Calculated properties

adsorbed Al_6 cluster on the clean (001) surface of C54-type TiSi2, putative global minimum, unreacted with the surface / RPBE (remark: the same calculation in r2SCAN+rVV10 missed its lab check; a larger cell may hold a lower, longer shape; the thin slab distorts; the surface is metastable, as it has a lower form) / energy per atom relative to the bulk metal -0.02 eV / binding energy per atom against free atoms (positive if bound) 3.18 eV / energy to split into adsorbed clusters of 4 and 2 atoms 0.37 eV / energy to split into adsorbed clusters of 3 and 3 atoms 0.29 eV